ordered Hf$_{0.25}$Ti$_{0.75}$O$_{2}$ (Cm, no. 8), Nb substitutional on Ti (11-fold site), 16.7% Nb
functional: r²SCANh
remark: doubtful
net μ$_{spin}$ per cell: 0.250 μB
maximum local spin moment: 0.197 μB

CuSb$_{2}$GaSe$_{5}$ (P3m1, no. 156), two-dimensional crystal, 2 layers
functional: PBE+D3(BJ)
remark: doubtful
work function Φ: 4.52 eV

Al$_{2}$NP(11-20) slab (P3m1, no. 156), 5.2 Å film
functional: PW91
conduction band minimum below the vacuum level: 3.87 eV

PdAuPb4 (I422)
functional: PET-OMAD-S (machine-learned potential)
compression modulus: 64 GPa